With hybrid DFT (HSE06), we obtain for the (101) facet of tetragonal HfTi2Al4 (I4/mmm) (4.1 Å film) an average DOS within approximately ±0.2 eV of the Fermi level of 0.917 states/eV per atom.
Calculations on the (001) facet of orthorhombic MgScPt (Pnma) (16.5 Å film) with r2SCAN+SOC yield a vacuum work function of 3.38 eV.
With r2SCAN-L, we obtain for tetragonal W4Mo5 (I4/mmm) an average DOS within approximately ±0.4 eV of the Fermi level of 0.563 states/eV per atom.
Calculations on monoclinic PtPd3Te4Se4 (Cm) with r2SCAN+D3(BJ) yield a formation energy from the elements of -0.36 eV/atom.
With DFT-PBEsol, we obtain for orthorhombic Ba5Bi3O (Fmmm) an average DOS within approximately ±0.4 eV of the Fermi level of 0.194 states/eV per atom.
With DFT (LDA), we obtain for a neutral Ga-on-P antisite (next to 2 Al and 2 Ga) in Ga5Al3P2As6 (Pm) (32-atom cell, from the pure elements) (remark: doubtful: it includes the strain energy of another functional's geometry) a formation enthalpy of 2.44 eV.
With hybrid DFT (HSE06), we obtain for a neutral Cd vacancy (site 3 of 3) in Cd3Zn4Te7 (P1) (42-atom cell, from the pure elements) (remark: doubtful: it includes the strain energy of another functional's geometry) a formation enthalpy of 3.40 eV.
With r2SCAN+D3(BJ)-ATM, we obtain for triclinic ordered ZrIBr0.75Cl0.25 (P1) a V/N of 29.8 Å3/atom.
Calculations on the (001) facet of monoclinic TiTa2W8 (C2/m) (13.7 Å film) with DFT-PBEsol yield a surface formation energy of 3.84 J/m².
Calculations on CsY2Br7 (Cmmm) with PET-OMat-S (machine-learned potential) yield a B_0 of 25 GPa.
With MEAM (force field), we obtain for tetragonal Fe5CoNi4 (P4/mmm) (remark: without LO-TO splitting) a highest Γ-point phonon frequency of 269 cm-1.
With SOGGA, we obtain for the (100) facet of tetragonal ordered Ta3W0.5Mo0.5 (I4/mmm) (11.4 Å film) (remark: doubtful: it includes the strain energy of another functional's geometry) a surface formation energy of 2.92 J/m².